{"formula": "an isolated pair of neutral Cr and Pt atoms", "case": "lowest electronic state found, classical scattering by the repulsive part of the potential, by centre-of-mass energy", "xc": "scalar-relativistic PBE0", "remark": "not checked against measurements", "σ_m at 100 eV [Å²]": 4.14, "σ_m at 300 eV [Å²]": 2.70, "σ_m at 1000 eV [Å²]": 1.56, "σ_m at 3000 eV [Å²]": 0.860}